First-principles data

Crystal	System	Method	Remark	lg(D / cm² s⁻¹) at 100 °C, Fermi level at EC, with trapping at charge 0	lg(D / cm² s⁻¹) at 200 °C, Fermi level at EC, with trapping at charge 0	lg(D / cm² s⁻¹) at 300 °C, Fermi level at EC, with trapping at charge 0	lg(D / cm² s⁻¹) at 400 °C, Fermi level at EC, with trapping at charge 0
an O vacancy in amorphous InGaZnO4	168-atom sample no. 5	HISS + transition-state theory with r²SCAN prefactors	a learned potential made the glass; not checked against measurements; corrected for the glass's own relaxation	-20.1	-16.0	-13.3	-11.5